{"formula": "Zr2HfSe6", "sg": "P-3m1", "case": "temp. 600 K", "xc": "r2SCAN+rVV10", "cubic anharmonicity of the forces at classical thermal amplitudes as a percentage of the harmonic term": 25, "percentage contribution of four-phonon processes to the scattering of heat-carrying phonons": 11, "percentage of κ_lat carried by phonon coherences": 4}
{"formula": "BiCa4AsO", "sg": "I4mm", "case": "temp. 300 K", "xc": "r2SCAN", "cubic anharmonicity of the forces at classical thermal amplitudes as a percentage of the harmonic term": 16, "percentage contribution of four-phonon processes to the scattering of heat-carrying phonons": 8, "percentage of κ_lat carried by phonon coherences": 5}
{"formula": "η2-AlCu", "case": "temp. 300 K", "xc": "r2SCAN", "cubic anharmonicity of the forces at classical thermal amplitudes as a percentage of the harmonic term": 18, "percentage contribution of four-phonon processes to the scattering of heat-carrying phonons": 5, "percentage of κ_lat carried by phonon coherences": 5}
{"formula": "Cd2SrSb2", "sg": "P-3m1", "case": "temp. 300 K", "xc": "r2SCAN+rVV10", "cubic anharmonicity of the forces at classical thermal amplitudes as a percentage of the harmonic term": 24, "percentage contribution of four-phonon processes to the scattering of heat-carrying phonons": 13, "percentage of κ_lat carried by phonon coherences": 4}